LDA on r²SCAN+rVV10 geometries run on free-standing (101) slab of tetragonal (P42/nmc) ZrO2 with 6 cation layers, bare surfaces, (hkl) referred to 3.6 × 3.6 × 5.2 Å, 1 Sn-for-Zr substitution per 45 Å² cell, dopants in the second cation layer (remark: the same calculation in r2SCAN+rVV10 missed its lab check) finished: segregation energy from the film's middle (negative if favorable) = -0.033 eV per Sn